formula, space group, case, experiment, method, result
MnP-type PtGe, Pnma, -, -, r²SCAN+rVV10, density 13.71 g/cm^3; energy relative to the most stable decomposition products -36 meV/atom; cohesive energy 5.57 eV per atom; DOS at the Fermi level 0.23 per eV per atom
Pt8Al, Cmmm, -, -, DFT-r2SCAN, density 19.46 g/cm^3; energy relative to the most stable decomposition products 19 meV/atom; cohesive energy 5.77 eV per atom; DOS at the Fermi level 1.20 per eV per atom
LaTe3 (lanthanum telluride), #63, -, density = 6.88 g/cm³ (orthorhombic (pseudotetragonal)), r²SCAN+D4, density 6.64 g/cm^3; energy relative to the most stable decomposition products -11 meV/atom; DOS at the Fermi level 0.19 per eV per atom
LaAuN2 (lanthanum gold nitride), #12, spin-unpolarized, -, DFT-r2SCAN, density 8.73 g/cm^3; cohesive energy 4.77 eV per atom; DOS at the Fermi level 0.097 per eV per atom